## cubic LaSn$_3$(110) grown on α-W(110)
r2SCAN+rVV10 results
ideal work of separation: 2.75 J m-2
shortest film–substrate distance: 2.70 Å
contact potential difference (CPD): -0.638 eV

## cubic BP(110) grown on orthorhombic Zn$_2$SnO$_4$(100) [spinel (110)]
r2SCAN+rVV10 results
ideal work of separation: 1.81 J m-2
shortest film–substrate distance: 1.54 Å
interface dipole: 0.0126 eV